First-principles data

At the ωB97M-V//r2SCAN+rVV10 with a CCSD(T) cluster correction level, the reaction SiH4(g) + H* → SiH3* + H2(g) (exchange with a surface group; the molecule's Si atom gives one of its own H atoms to the leaving group, and takes the surface's) at a surface Ge atom on H-covered Ge(110) (1.36 nm² cell) (remark: not checked against measurements) shows an energy of adsorption before reaction, with negative values for bound states of -0.16 eV, a reaction energy ΔE, separated reactants → separated products of -0.22 eV, an energy change from separated reactants to products still adsorbed on the surface of -0.27 eV and a desorption energy of the volatile product of 0.05 eV. At the RPBE//r2SCAN+rVV10 level, the etch step (*Si)2(*SiI)SiI + HI(g) → (*Si)2SiI2 + *SiHI (HI breaking the Si-Si dimer bond) on Si(100)-(2×1), with one I on each dimer atom (1.18 nm² cell) (remark: not checked against measurements; includes the strain of a crowded layer) shows an energy of adsorption before the reaction step (negative if bound) of 0.04 eV and a ΔE_rxn (separated reactants → product) of 2.53 eV. At the ωB97M-V//r2SCAN+rVV10 with a CCSD(T) cluster correction level, the etch step (*O)2SiF(OH) + HF(g) → (*O)SiF2(OH) + *OH (HF breaking the Si-O back bond) on amorphous SiO2 with 4.1 OH per nm² (at a site where one Si atom starts bonded to F at 1.59, O at 1.59, O at 1.61, O at 1.63 Å, 1.45 nm² cell) (remark: not checked against measurements; one patch of a glass that a learned potential made; one site of one small amorphous model; the reference surface relaxed to a lower form; the surface is metastable, as it has a lower form) shows an energy of adsorption before the reaction step (negative if bound) of -0.69 eV and a ΔE_rxn (separated reactants → product) of -0.34 eV. At the rev-vdW-DF2//r2SCAN+rVV10 level, the reaction Al(CH3)3(g) + H* → Al(CH3)2* + CH4(g) (exchange with a surface group; the two bonds swap partners) at a surface C atom on H-covered 4H-SiC(000-1) (0.98 nm² cell) (remark: not checked against measurements) shows an energy change on reactant adsorption (adsorbed minus separated) of -0.46 eV, an overall reaction energy ΔE (isolated reactants → isolated products) of -0.68 eV, a relative energy of the adsorbed product state before desorption (separated reactants = 0) of -0.85 eV and an energy of desorption of the volatile reaction product of 0.16 eV. According to RPBE//r2SCAN+rVV10, the reaction GeH4(g) → GeH3* + H* (dissociative adsorption) at two bonded surface atoms (bare Ge and bare Ge) on otherwise H-terminated Si(110) (1.25 nm² cell) (remark: not checked against measurements) has an energy of adsorption before reaction, with negative values for bound states of 0.17 eV and a reaction energy ΔE, separated reactants → product of -1.05 eV. According to rev-vdW-DF2//r2SCAN+rVV10, the reaction Si2H6(g) → Si2H5* + H* (dissociative adsorption) at the two atoms of one dimer (bare Si and bare Si) on clean Si(001)-2×1, with one Ga atom in the nearest like top site that isn't bonded to the site (2.36 nm² cell) (remark: not checked against measurements) has an energy of adsorption before reaction, with negative values for bound states of -0.55 eV and a reaction energy ΔE, separated reactants → product of -2.33 eV. According to r2SCAN+rVV10, the reaction O-H* + Zr(NMe2)4 → O-Zr(NMe2)3* + HNMe2 (first ligand exchange) on amorphous Ta2O5 with 4.7 OH groups per square nanometer (1.27 nm² cell) (remark: not checked against measurements; one patch of a glass that a learned potential made) has an energy of adsorption before reaction, with negative values for bound states of -1.66 eV and an energy change from separated reactants to products still adsorbed on the surface of -2.19 eV. According to ωB97M-V//r2SCAN+rVV10 with a CCSD(T) cluster correction, the reaction N-SiH2Cl* + NH3 → N-SiH2(NH2)* + HCl (co-reactant's ligand exchange; following N-H* + SiH2Cl2 → N-SiH2Cl* + HCl; the grafted Si is bonded to one NH of the surface) on β-Si3N4 (0001) surface with NH2 and NH densities of 6.0 and 6.0 nm⁻², respectively (1.50 nm² cell) (remark: not checked against measurements) has an energy of adsorption before reaction, with negative values for bound states of -0.28 eV, a reaction energy ΔE, separated reactants → separated products of 0.56 eV, an energy change from separated reactants to products still adsorbed on the surface of 0.15 eV and a desorption energy of the volatile product of 0.41 eV. According to RPBE//r2SCAN+rVV10, the reaction C3H8(g) → CH(CH3)2* + H* (dissociative adsorption; CH(CH3)2 goes to the Ga adatom and H to the N rest atom) at an adatom and the nearest rest atom (bare Ga and bare N) on Ga-adatom-stabilized clean GaN(000-1)-(2×2) surface (1.05 nm² cell) (remark: not checked against measurements) has an energy of adsorption before reaction, with negative values for bound states of 0.19 eV and a reaction energy ΔE, separated reactants → product of -1.93 eV. At the r2SCAN+rVV10 level, the reaction NH2* + aniline → NHPh* + NH3 (surface group's replacement) on AlN(10-10) with NH2 and H coadsorbed on all surface Al and N sites, respectively (one per site) (0.93 nm² cell) (remark: not checked against measurements) shows an energy change on reactant adsorption (adsorbed minus separated) of -0.65 eV, an overall reaction energy ΔE (isolated reactants → isolated products) of -0.22 eV, a ΔE_rxn (separated reactants → separated products, best site found) of -0.31 eV and a relative energy of the adsorbed product state before desorption (separated reactants = 0) of 0.84 eV. At the ωB97M-V//r2SCAN+rVV10 level, the ligand transfer F* + SiCl4 → Cl* + SiFCl3, which hands Cl to a top La atom (originally bonded to 9 F) on LaF3 surface with (0001) orientation (1.33 nm² cell) (remark: not checked against measurements; other bonds change too) shows an energy of adsorption before the reaction step (negative if bound) of -0.70 eV, an overall reaction energy, separated reactants to separated products of -0.74 eV, a reaction energy with products still adsorbed, relative to the separated reactants of -1.42 eV and an energy to desorb the gaseous product of 0.68 eV. At the r2SCAN+rVV10 level, the reaction O-H* + AlMe2(OiPr) → O-AlMe(OiPr)* + CH4 (first ligand exchange) on hydroxylated monoclinic HfO2(-111), with 2.3 terminal OH and 2.3 bridging OH per nm² (1.31 nm² cell) (remark: not checked against measurements) shows an energy change on reactant adsorption (adsorbed minus separated) of -3.38 eV, an overall reaction energy ΔE (isolated reactants → isolated products) of -4.26 eV, a ΔE_rxn (separated reactants → separated products, best site found) of -4.32 eV, a relative energy of the adsorbed product state before desorption (separated reactants = 0) of -4.60 eV and an energy of desorption of the volatile reaction product of 0.34 eV. According to HSE06-D3(BJ)//r2SCAN+rVV10, the ligand transfer F* + SiCl2(CH3)2 → Cl* + SiFCl(CH3)2, which hands Cl to a top Y atom (originally bonded to 3 O and 3 F) on fluorinated bixbyite Y2O3(111) with 3.1 F/nm² (1.94 nm² cell) (remark: not checked against measurements) has an energy of adsorption before the reaction step (negative if bound) of -0.96 eV, an overall reaction energy, separated reactants to separated products of -0.55 eV, a reaction energy with products still adsorbed, relative to the separated reactants of -1.49 eV and an energy to desorb the gaseous product of 0.94 eV. According to HSE06-D3(BJ)//r2SCAN+rVV10, the reaction PH3(g) → PH2* + H* (dissociative adsorption; PH2 goes to the Ge atom and H to the Sn atom) at the two atoms of one dimer (bare Ge and bare Sn) on 2×1 reconstruction of the clean Ge(001) surface (2.56 nm² cell) (remark: not checked against measurements) has an energy of adsorption before reaction, with negative values for bound states of -1.19 eV and a reaction energy ΔE, separated reactants → product of -1.26 eV. At the RPBE//r2SCAN+rVV10 level, the reaction O-H* + SiMe3(NMe2) → O-SiMe3* + HNMe2 (first ligand exchange) on hydroxylated monoclinic ZrO2(-111), with 2.3 terminal OH, 2.3 bridging OH and 2.3 H2O per nm² (1.33 nm² cell) (remark: not checked against measurements) shows an energy change on reactant adsorption (adsorbed minus separated) of 0.49 eV, an overall reaction energy ΔE (isolated reactants → isolated products) of -0.16 eV, a ΔE_rxn (separated reactants → separated products, best site found) of -0.23 eV, a relative energy of the adsorbed product state before desorption (separated reactants = 0) of 0.31 eV and an energy of desorption of the volatile reaction product of -0.47 eV. At the HSE06-D3(BJ)//r2SCAN+rVV10 level, the etch step CF3I(g) → CF3 (on 1 O and 2 Sr) + I (on 2 Sr) (CF3I breaking its C-I bond) on bare tetragonal SrTiO3(001), SrO-ended (1.21 nm² cell) (remark: not checked against measurements) shows an energy of adsorption before the reaction step (negative if bound) of -1.08 eV and a ΔE_rxn (separated reactants → product) of -3.96 eV.